DFT results

crystal, system, method, remark, classical barrier for hole capture at charge state 0 (configuration-coordinate diagram) [eV]
Ge (germanium), "S–C complex (S_Ge–C_Ge), net spin 1 μB at charge +1 and 0 μB at charge 0", DD-r2SCAN, "from an extrapolated curve; such barriers missed their lab check, and real ones can be far lower", 0.07